Simulation summary

| crystal | symmetry | system | functional | remark | result | experiment |
|---|---|---|---|---|---|---|
| V4AgLuO12 | P-1, no. 2 | - | DFT-PBEsol | - | cell parameter a 5.565 angstrom; unit-cell parameter b 7.095 angstrom; unit-cell edge length c 7.154 angstrom | - |
| zinc-blende AlAs | F-43m | - | DFT-PBE | - | computed lowest direct bandgap 1.765 eV | smallest direct gap 3.01 eV (300 K) |
| Sb4Te5Se | Cm, no. 8 | (010) surface plane, d_slab = 6.3 Å | DFT-PBEsol | - | surface energy γ 0.4 J m-2 | - |
| AlMn2Sb | P21, no. 4 | (100) surface plane, d_slab = 9.9 Å | DFT-PBE | - | mean nearest-neighbour (NN) spacing 2.557 angstrom; distance between the top and bottom atomic planes of the slab 8.871 angstrom; separation of the closest pair of atoms 2.503 angstrom | - |
| tin dioxide | - | (010)-oriented film, around 12 angstroms thick, outermost oxygen swapped out for selenium | DFT-PBEsol | - | work function 4.8 eV | - |
| tetragonal bismuth oxychloride | - | nanosheet, 1 layer thick | PBE+D4 | - | EA 4.6 eV | - |
| Au2Li | P-3m1, no. 164 | V_Li^0 defect, biaxial ε_∥ = +1.2% in (0001) ({111} in cubic indices), 27 atoms/cell, Li-rich chemical potentials | r2SCAN+SOC | doubtful: it includes the strain energy of another functional's geometry | E_f 1.2 eV | - |
| A15 AuTi3 | - | Pt_Au defect, 1 out of 8 | DFT (r2SCAN) | - | cell parameter a 5.081 angstrom; doped-site bond distance d_avg, averaged over the 12 nearest neighbours 2.813 angstrom; change in average atomic volume -0.418 % | - |
| zinc telluride | - | (10-10)-oriented film, around 11 angstroms thick, outermost tellurium swapped out for selenium | DFT-PBE | - | computed lowest direct bandgap 1.593 eV | - |
| Al2Ga2AsSb3 | R3m, no. 160 | - | PET-OMat-S (machine-learned potential) | - | V/N 28 Å³ per atom | - |
| Zr4N4Cl3Br | - | V_Cl^0 defect (site 1 of 2) in a sheet, 36-atom supercell | DFT (r2SCAN) | - | E_vac − E_VBM 4.6 eV | - |
| HgCdAg2As2S6 | P1, no. 1 | - | hybrid DFT (HSE06) | doubtful: it includes the strain energy of another functional's geometry | mixing enthalpy with respect to Cc AgHgAsS3 and Cc AgCdAsS3 -0.234 meV atom⁻¹ | - |
| MgAl2 | P-3m1 | - | PET-MAD-S 1.6 (machine-learned potential) | - | V/N 18 Å³ per atom | - |
| ZnReTaMg | F-43m, no. 216 | Cr_Re defect, 1 out of 8 | PET-OMat-S (machine-learned potential) | - | substitution energy 1.0 eV | - |
| Al6PAs2Sb3 | Pm, no. 6 | As_Al^0 defect (site 4 of 6), vs. pure elements, 48 atoms/cell | MACE-MPA-0 (machine-learned potential) | - | E_f 1.4 eV | - |
| AlGa3As4 | R3m, no. 160 | (11-20) surface plane, d_slab = 4.0 Å | DFT (LDA) | - | EA 3.8 eV | - |
| VTiO4 | I-4m2, no. 119 | (100) surface plane, d_slab = 5.7 Å | DFT-PBEsol | doubtful: it includes the strain energy of another functional's geometry | surface energy γ 0.7 J m-2 | - |
| AlGaLi2O4 | C2/m, no. 12 | V_Al^0 defect, vs. pure elements, 32 atoms/cell | DFT (r2SCAN) | doubtful: it includes the strain energy of another functional's geometry | E_f 12.5 eV | - |
| Ge2SbGaTe4Se | P3m1, no. 156 | Si_Sb defect, 1 out of 4 | rVV10 | - | cell parameter a 4.196 angstrom; unit-cell edge length c 16.85 angstrom; doped-site bond distance d_avg, averaged over the 6 nearest neighbours 3.020 angstrom; change in average atomic volume -1.119 % | - |
| SnGe3 | P3m1, no. 156 | P_Ge defect (site 3 of 9), 1 out of 27 | DFT-PBEsol | - | computed E_LUMO − E_HOMO 0.000 eV | - |
| SnGeSi | C2, no. 5 | - | DFT-PBEsol | - | DOS within ~0.4 eV of E_F 0.122 states/eV per atom | - |
| CoIr | C2/m, no. 12 | (001) surface plane, d_slab = 17.3 Å | RPBE | - | DOS within ~0.2 eV of E_F 1.406 states/eV per atom; spin polarization near the Fermi level -15.90 %; largest local spin magnetic moment μ_spin 1.661 Bohr magnetons | - |
| HAl5O8 | P63mc | Si substituting for Al (site 1 of 3), 1 in 10 | DFT (r2SCAN) | - | total spin magnetic moment of the cell 1 Bohr magnetons | - |
| CsCl-type ruthenium aluminide | - | (110) surface plane, d_slab = 8.4 Å | revPBE | doubtful: it includes the strain energy of another functional's geometry | surface energy γ 2.1 J m-2 | - |